crystal, symmetry, case, functional, remark, substitution energy [eV]
RuCuO4 (ruthenium copper oxide), Pnc2, "titanium substituting for ruthenium (Ti_Ru), 1 in 4", r2SCAN, "doubtful: the cells may be in different spin or electronic states, so their differences needn't come from the stated change", -5.8
MgAgZn2 intermetallic, I4/mmm, "gold substituting for zinc (Au_Zn), 1 in 16", HSE06, -, -1.0
orthorhombic perovskite potassium niobate, -, "rhenium substituting for niobium (Re_Nb), 1 in 6", HSE06, doubtful: it includes the strain energy of another functional's geometry, 5.7
enargite (Cu3AsS4), -, "selenium substituting for arsenic (Se_As), 1 in 4", r2SCAN, -, 1.7
Fe2Co3Pt3 intermetallic, Pmmm, "aluminum substituting for iron (Al_Fe), 1 in 8", r2SCAN+rVV10, doubtful: it includes the strain energy of another functional's geometry, -1.2
BiSb2Te3, P-3m1, "selenium substituting for tellurium (Se_Te) (next to 3 Sb), 1 in 24", r2SCAN+rVV10, -, -0.1
Y4AgSeS2, P2/m, "Br substituting for S (site 2 of 2), 1 in 8", SevenNet-0 (machine-learned potential), -, 2.1
Y5Ru2Ga intermetallic, Fmmm, "cadmium substituting for gallium (Cd_Ga), 1 in 4", r2SCAN, -, 0.5
ZrBaAs2O8, C2/m, "yttrium substituting for barium (Y_Ba), 1 in 4", r2SCAN, -, 1.8
chalcopyrite magnesium germanium phosphide, -, "silver substituting for magnesium (Ag_Mg), 1 in 10", MS1, doubtful: it includes the strain energy of another functional's geometry, 2.3
Sn2TaSSe5, P3m1, "antimony substituting for tin (Sb_Sn) (next to 6 Se), 1 in 8", rVV10, -, 0.7
ScTi2Ru3, P4/mmm, "Ni substituting for Ru (next to 6 Ru and 8 Ti), 1 in 12", HSE06, -, 1.0
In6AlSb7 (indium aluminum antimonide), Cm, "tin substituting for indium (Sn_In) (site 4 of 6), 1 in 18", r2SCAN+rVV10, doubtful, 1.0
CrPt2Al4 intermetallic, C2/m, "gallium substituting for aluminum (Ga_Al) (11-fold site), 1 in 24", r2SCAN, doubtful: it includes the strain energy of another functional's geometry, 0.6
Nb3Ta2CN4, P-6m2, "zirconium substituting for niobium (Zr_Nb) (site 2 of 2), 1 in 12", PBEsol, -, -0.2
CaZnSi (calcium zinc silicide), P63/mmc, "lithium substituting for zinc (Li_Zn), 1 in 8", BEEF-vdW, -, 0.3
Sn3Ge3Si2, Pmm2, "gallium substituting for tin (Ga_Sn) (next to 4 Si), 1 in 12", PET-OMat-S (machine-learned potential), -, -0.2
ScCu4In3O8 (scandium copper indium oxide), P2/m, "phosphorus substituting for oxygen (P_O) (site 2 of 4), 1 in 16", PBEsol, -, 4.6
hexagonal Mn3Ge, -, "scandium substituting for manganese (Sc_Mn), 1 in 18", LDA, doubtful: it includes the strain energy of another functional's geometry, -4.9
Ca3Mg2Al7 intermetallic, C2/m, "gallium substituting for aluminum (Ga_Al) (6-fold site), 1 in 21", r2SCAN, -, -0.1
GeSiC, Cm, "phosphorus substituting for carbon (P_C) (site 1 of 2), 1 in 12", HSE06, -, -0.2
Ga3In3As2Sb4, P3m1, "cadmium substituting for indium (Cd_In) (site 1 of 3), 1 in 9", LDA, doubtful: it includes the strain energy of another functional's geometry, 0.4
HfPd4Al3, R-3m, "Zr substituting for Hf, 1 in 4", BEEF-vdW, -, 0.0
TaMo3Se8, Pmm2, "Cl substituting for Se (site 3 of 4), 1 in 16", r2SCAN, doubtful: it includes the strain energy of another functional's geometry, 0.4
hexagonal GaTe, P63/mmc, "P substituting for Te, 1 in 16", rVV10, -, 0.7
V2Ta2GeSi, P4mm, "aluminum substituting for germanium (Al_Ge), 1 in 4", PBEsol, -, 0.8
Ba2MgRuO6 (barium magnesium ruthenium oxide), Fm-3m, "iron substituting for magnesium (Fe_Mg), 1 in 4", r2SCAN, not the ground state; doubtful, 1.8
Mg2IrCuO6, R3, "Cd substituting for Cu, 1 in 4", PBEsol, -, -0.5
RhPd3As8, R-3, "Au substituting for Pd, 1 in 6", PBEsol, -, 0.7
Cr3Ge, Pm-3n, "Al substituting for Ge, 1 in 8", OFR2, doubtful: it includes the strain energy of another functional's geometry, 0.1
MnTiVSe4, P1, "Cd substituting for Ti, 1 in 4", HSE06, -, 2.9
kotoite-type Co3B2O6, -, "aluminum substituting for cobalt (Al_Co) (site 1 of 2), 1 in 12", HSE06, not the ground state, -1.8